Mo<sub>2</sub>W<sub>2</sub>Se<sub>3</sub>Te<sub>5</sub> in Pm (+0.5% strain applied along the [010] axis) was studied in PBE+D3(BJ), where its length of lattice vector a equals 6.127 angstrom, its unit-cell parameter b equals 3.413 angstrom, its lattice parameter c equals 13.03 angstrom, its D<sub>calc</sub> equals 8.746 g/cc, its average nearest-neighbor distance equals 2.656 angstrom and its shortest Se–neighbor distance in the first coordination shell equals 2.529 angstrom.

Ni<sub>2</sub>Tl<sub>2</sub>Si<sub>2</sub>O<sub>7</sub> in Ama2 was studied in PBE+U, where its length of lattice vector a equals 13.98 angstrom, its unit-cell parameter b equals 10.35 angstrom and its lattice parameter c equals 5.265 angstrom.

Ni<sub>3</sub>Co<sub>3</sub>Mg<sub>2</sub>C<sub>2</sub> in P-4m2 (ε<sub>biax</sub> = -3% in the (001) plane) was studied in LDA, where its length of lattice vector a equals 3.598 angstrom, its lattice parameter c equals 7.589 angstrom, its D<sub>calc</sub> equals 7.194 g/cc, its average nearest-neighbor distance equals 1.968 angstrom, its shortest Ni–neighbor distance in the first coordination shell equals 1.800 angstrom and its d<sub>max</sub> from Ni to its first coordination shell equals 1.887 angstrom.

As measured, unstrained Pt2Si (β, Fe2P type, P-62m) has a = 6.436, c = 3.569 Å and a density of 16.271 g/cm³ (X-ray density). Pt<sub>2</sub>Si (diplatinum silicide) in P-62m (-3% strain applied along the [1-100] axis) was studied in GGA-PBEsol, where its length of lattice vector a equals 6.379 angstrom, its lattice parameter c equals 3.585 angstrom, its D<sub>calc</sub> equals 16.10 g/cc, its average nearest-neighbor distance equals 2.406 angstrom, its shortest Si–neighbor distance in the first coordination shell equals 2.354 angstrom and its d<sub>max</sub> from Si to its first coordination shell equals 2.560 angstrom.